Calculated properties

| compound | system | theory | remark | minimum bond distance r_min(Hf–O) [Å] | largest bond length d(Hf–O) [Å] | d(Hf–C_ads) [Å] |
|---|---|---|---|---|---|---|
| hydroxylated monoclinic HfO2(-111), with 2.3 terminal OH and 2.3 bridging OH per nm² | surface Hf atom (bonded to 6 O, and to C of the adsorbate; 1.6 Å below the adsorbate-free surface's top heavy atom) beside intact adsorbed AlEt3, coverage 0.76 per nm² | r2SCAN+rVV10 | a bond of the surface opens | 2.06 | 2.24 | 2.60 |